Crystal; System; Method; Remark; Result
amorphous Al2O3 with 7.2 OH per nm²; "reaction [CH3O3S]* + Mo(CO)6 → [CH3O3S]Mo(CO)5* + CO at a full inhibitor layer of methanesulfonic acid (bound by MeSO3H + OH* → CH3SO3* + H2O; 3.6 per nm²), less one molecule per cell,, 1.11 nm² cell, gas at 10 Pa"; transition-state theory on HSE06-D3(BJ)//r²SCAN+rVV10; "not checked against measurements; one patch of a glass that a learned potential made; the slab has a lower form; with estimated vibrations"; "log₁₀ of the net reaction rate per surface site (s⁻¹) at 150 °C, side reactions ignored -8.6; log₁₀ of the net reaction rate per surface site (s⁻¹) at 250 °C, side reactions ignored -6.9; log₁₀ of the net reaction rate per surface site (s⁻¹) at 350 °C, side reactions ignored -5.7"
amorphous Si3N4 with 4.3 NH2 and 4.3 NH per nm²; "reaction hexyne → C6H10* (in which the surface's Si-N bond parts; hexyne = 3-hexyne), 1.16 nm² cell, gas at 10 Pa"; transition-state theory on optB88-vdW//r²SCAN+rVV10; "r2SCAN+rVV10 missed its lab check on sticking probabilities; its edge-sharing tetrahedra may be unusually reactive; one patch of a glass that a learned potential made; the adsorbed and transition states count from slightly different forms of the surface; the reference surface relaxed to a lower form; the slab has a lower form; the surface rearranged as it relaxed; with estimated vibrations"; "log₁₀ of the net reaction rate per surface site (s⁻¹) at 150 °C, side reactions ignored -14.1; log₁₀ of the net reaction rate per surface site (s⁻¹) at 250 °C, side reactions ignored -11.7; log₁₀ of the net reaction rate per surface site (s⁻¹) at 350 °C, side reactions ignored -10.0; log₁₀ of the net reaction rate per surface site (s⁻¹) at 450 °C, side reactions ignored -8.7"